DFT results

r2SCAN run on Ni₂Ag₂Sn₃ (Amm2) finished: bulk modulus = 80 GPa
PET-OMat-S (machine-learned potential) run on MoCr₄In (F4̄3m) finished: bulk modulus = 205 GPa
PBEsol run on ZrIrAs (P-43m) finished: bulk modulus = 144 GPa
PET-OMat-S (machine-learned potential) run on Sc₂PdSb₃ (P4̄m2) finished: bulk modulus = 64 GPa
r2SCAN run on NaMgSbI₆ (P312) finished: bulk modulus = 16 GPa
EAM (force field) run on Fe4Pd4Pt5 (I4/m) finished: bulk modulus = 236 GPa
PET-OMat-S (machine-learned potential) run on Au2CdSiS4 (Pmn21) finished: bulk modulus = 10 GPa
MACE-MPA-0 (machine-learned potential) run on HgGeO₃ (R3̄c) finished: bulk modulus = 167 GPa
PBEsol run on MnGaB (Cmmm) finished: bulk modulus = 183 GPa
PBEsol run on RhRu₆ (R3̄m) finished: bulk modulus = 336 GPa
r2SCAN run on MgCd2HgTe4 (P3m1) finished: bulk modulus = 40 GPa
MACE-MPA-0 (machine-learned potential) run on Fe₄CoSn₂ (R3̄m) finished: bulk modulus = 142 GPa
PET-OMat-S (machine-learned potential) run on Mg₃Cu₃P₄ (P4̄3m) finished: bulk modulus = 75 GPa
PBEsol run on Sc₅HfMn₄ (P4/mmm) finished: bulk modulus = 81 GPa
PET-OMat-S (machine-learned potential) run on Ni₃Pt₂Ga (Cmmm) finished: bulk modulus = 200 GPa
HSE06+D3 run on IrSF (P3m1) finished: bulk modulus = 52 GPa
PBEsol run on PdGa (Pm3̄m) finished: bulk modulus = 162 GPa
HSE06 run on FeRh₂Ga₃ (P4/mmm), lattice fixed to that of FeRh₂Al₃ finished: bulk modulus = 240 GPa
SevenNet-0 (machine-learned potential) run on Sc₆AlGaO (P4₂/mmc) finished: bulk modulus = 109 GPa
r2SCAN run on AlGaN2 (P3m1) finished: bulk modulus = 205 GPa
PET-OMat-S+D3(BJ) (machine-learned potential) run on Cd₃Hg₃S₂Te₄ (Pm) finished: bulk modulus = 43 GPa
LDA run on Ti₂WAl (P4/mmm) finished: bulk modulus = 164 GPa
PBEsol run on PtCuGaMg (F4̄3m) finished: bulk modulus = 134 GPa
PBEsol run on ThBi (P6₃/mmc) finished: bulk modulus = 72 GPa
PET-OMat-S (machine-learned potential) run on Ag₂SnPbTe₄ (Fmm2) finished: bulk modulus = 31 GPa
PET-OMAD-S (machine-learned potential) run on W₃As₄ (I4/mmm) finished: bulk modulus = 159 GPa
PET-MAD-S 1.6 (machine-learned potential) run on Ti₂Nb₂C₃ (C2/m) finished: bulk modulus = 186 GPa
PBEsol run on Y₂Pd₆In (P3̄m1) finished: bulk modulus = 127 GPa
PET-OMat-S (machine-learned potential) run on TiRu₂RhAl₂ (P4mm) finished: bulk modulus = 194 GPa
r2SCAN run on gamma-MoC (P-6m2) finished: bulk modulus = 363 GPa
PET-OMat-S (machine-learned potential) run on Co₂Pd₂Fe (I4mm) finished: bulk modulus = 169 GPa
PET-OMat-S (machine-learned potential) run on V₄CuTe₈ (F4̄3m) finished: bulk modulus = 44 GPa